First-principles data

Mg2GaPN4 [Pmn2_1, No. 31], biaxially strained by -0.8% in the (001) plane by PBEsol (remark: without LO-TO splitting) -> maximum zone-center phonon frequency (no LO-TO splitting) 927 1/cm
Lu6N3S2O [C2/m, No. 12] by LDA -> DOS within ~0.4 eV of E_F 0.253 states/eV per atom
Ga3AlPSb3 [Cm, No. 8], biaxially strained by +2% in the (010) plane, cell otherwise fixed by PET-OMat-S (machine-learned potential) -> E_strain 8.149 meV per atom, mean in-plane stress (negative in compression) 2.267 GPa
BaSi2 [P63/mmc] by LDA -> formation energy from the elements -0.4 eV/atom [expt.: BaSi2 (Pnma): formation enthalpy -36.6 kcal/mol (298 K)]
ScBiSb2Se2Te4 [Pm, No. 6], biaxially strained by +1.5% in the (010) plane by r2SCAN+D3(BJ) -> E_strain 2.349 meV per atom, mean in-plane stress (negative in compression) 0.773 GPa
SrMg2P2 [I4/mmm, No. 139] by SOGGA11 -> minimum optical phonon frequency ω_min at the Γ point (imaginary modes negative) 43.56 1/cm, mean electronic dielectric constant ε_∞ 7.903, long-wavelength refractive index n_∞ averaged over polarisation directions 2.811
BeHg3TeS3 [R3m], -2.4% uniaxial strain along [1-100] by HSE06 -> computed bandgap energy 1.2 eV
TaNb2Pt3 [P4/mmm, No. 123] by HSE06 -> computed bandgap energy 0.0 eV
Mg4AsSe2Cl [I4/mmm, No. 139] by HSE06 -> maximum zone-centre phonon frequency ω_max of the modelled cell 279.4 1/cm
Ta2C [P-31m, No. 162] by mBEEF -> DOS within ~0.4 eV of E_F 0.363 states/eV per atom
HfTiCSb [P-6m2, No. 187] by HSE03+SOC -> mean atomic volume 16 A^3/atom
Ga3AlSbP2N [Pmm2, No. 25] by HSE06 -> mean atomic volume 19 A^3/atom
La3As2P [P-3m1, No. 164] by PBEsol -> formation energy from the elements -1.5 eV/atom
ScAgZnAl [F-43m, No. 216] by WC -> DOS within ~0.2 eV of E_F 0.308 states/eV per atom, ⟨v_F⟩ 7.851 10⁵ m/s
Rb2PbZn2S4 [C2/m] by PBEsol -> bulk modulus B 30 GPa
ScGa5N6 [P-4m2, No. 115], same cell size and shape as ScAl5N6 by HSE06 -> computed minimum vertical band gap 3.648 eV
WMoSi3C5 [R3m, No. 160] by LAK -> DOS within ~0.2 eV of E_F 0.304 states/eV per atom
Sc2ZnTiO6 [R-3, No. 148] by SevenNet-0 (machine-learned potential) -> minimum optical phonon frequency ω_min at the Γ point (imaginary modes negative) 115.5 1/cm
Ba2GaNbO6 [Fm-3m] by optB88-vdW -> mean atomic volume 14 A^3/atom
Cs2SCl6 [Fm-3m, No. 225] by SCAN -> formation energy from the elements -1.2 eV/atom
Na2CdPbS2Se2 [Fmm2, No. 42] by PET-OMAD-S (machine-learned potential) -> formation energy from the elements -0.6 eV/atom
HfVN2 [I4_1/amd, No. 141] by r2SCAN+rVV10 (remark: not the ground state) -> net magnetization 0.6 Bohr magnetons per atom
In4GaAs3Sb2 [R3m, No. 160], biaxially strained by +0.5% in the (11-20) plane by r2SCAN (remark: without LO-TO splitting) -> maximum zone-center phonon frequency (no LO-TO splitting) 220 1/cm
TaMo2Si2C5 [P3m1] by r2SCAN (remark: without LO-TO splitting) -> maximum zone-center phonon frequency (no LO-TO splitting) 810 1/cm